Calculated properties

Li2RuBr6 in R-3 was studied in PBEsol+SOC, where its largest spin moment on one atom equals 1.293 μB and its largest orbital moment on one atom, in size equals 0.245 μB.